First-principles data

a-InGaZnO (In:Ga:Zn = 4:2:3), O atom (neighbours In at 2.11 Å (which has 5 O), In at 2.11 Å (5 O), In at 2.12 Å (5 O); 2.59 Å from the defect) at an O vacancy (charge +2; the missing O was bonded to 4 In; nearest metals In at 2.3 Å, In at 2.5 Å, In at 2.6 Å, Zn at 3.2 Å and In at 3.4 Å) | LAK ΔSCF on r2SCAN geometries (remark: not checked against measurements; a learned potential made the glass; without the cell's charged background, about 0.2 eV higher per unit of positive charge) | O 1s XPS binding energy shift vs. the mean over O atoms in the defect-free film -0.21 eV
bare TiN(100), Br atom (in Br3Si; bonded to Si) of reacted SiBr4 (split into Br3Si (on Ti) and Br (on Ti)), coverage 0.86 per nm² | r2SCAN ΔSCF on r2SCAN+rVV10 geometries (remark: not checked against measurements; other products may be lower; a charge-transfer final state, so the main line may lie higher) | Br 3d5/2 binding energy shift relative to Br bonded to Si in gas-phase SiBr4 (work function of the adsorbate-free surface added) -4.01 eV | Br 3d5/2 BE shift due to final-state effects, referenced to Br bound to Si in SiBr4 vapor (WF of the adsorbate-free surface added to the BE) -1.85 eV
2-atom bismuth nucleus on the surface of monolayer MoTe2, without surface reaction | HSE06+D3(BJ)//r2SCAN+rVV10 (remark: the same calculation in r2SCAN+rVV10 missed its lab check) | E_upright/heaped − E_flat 0.22 eV
bare GaAs(110) surface, reaction H2O(g) → OH* + H* (dissociative adsorption; OH goes to the Ga atom and H to the As atom) at two top atoms that face each other across a trough (bare Ga and bare As), surface supercell of 1.35 nm² | r2SCAN+rVV10 | ZPE correction to the activation barrier, relative to the adsorbed state -0.17 eV | zero-point vibrational energy (ZPVE) correction to the TS energy, relative to the separated reactants -0.07 eV | zero-point correction to E_ads before reaction 0.10 eV | zero-point energy correction to the reaction energy from the separated reactants to the product -0.02 eV
an extra F atom in amorphous TiN, in one cell, at the highest saddle of the easiest endless path, with nearby atoms Ti 2.03, Ti 2.03, Ti 2.09, N 2.23 Å away, without zero-point energy | DFT-r2SCAN (remark: not checked against measurements; the glass itself settled at a site, which makes this unsure; a most stable site has a host atom moved to another place, and a lower one may have been missed; for H in metallic glasses such barriers are mostly above the measured ones; a learned potential made the glass) | E_a,diff 3.29 eV
lone Sb adatom on stepped Rh(111) at the B step (triangular microfacet) | RPBE (remark: the same calculation in r2SCAN+rVV10 missed its lab check on barriers) | activation energy for adatom hopping on the upper terrace 0.224 eV | diffusion barrier for hopping along the lower step edge 0.547 eV | E_hop for descent over the step (from the upper edge) 0.620 eV | Ehrlich-Schwoebel (ES) barrier, hopping mechanism, as descent saddle minus terrace saddle 0.487 eV | downhill exchange barrier at the step, from the upper edge 0.492 eV | additional step-edge barrier for exchange descent, taken as descent saddle energy minus terrace saddle energy 0.358 eV
Os (P63/mmc), in shear on (0001) along [1-100], other stresses relaxed | DFT-r2SCAN | minimum eigenvalue of the acoustic tensor at 12.2% shear strain 16.5 GPa
perovskite CaTiO3 with 2 K on the Ca site and 1 O vacancy in 8 formula units, lowest-energy ordering sampled, stress-free Pm structure | r2SCAN+rVV10 (remark: not checked against measurements) | proportion of the valence band edge derived from oxygen states 0.98 | relative contribution of Ti orbitals to the CB edge 0.94 | relative contribution of O orbitals to the CB edge 0.05